DFT results

r2SCAN predicts that FePtO3 [Cmmm] has a total magnetic moment per atom of 0.62 Bohr magnetons per atom.
TASK predicts that NaErCl4 [P2/c] has a total magnetic moment per atom of 0.50 Bohr magnetons per atom.
r2SCAN gives the (100) surface plane of BaMnFeP2 [I-4m2] (3.8-Å-thick slab) a total magnetic moment per atom of 1.31 Bohr magnetons per atom.
PBEsol+SOC predicts that CrRh3 [Pm-3m] has a total magnetic moment per atom of 0.30 Bohr magnetons per atom.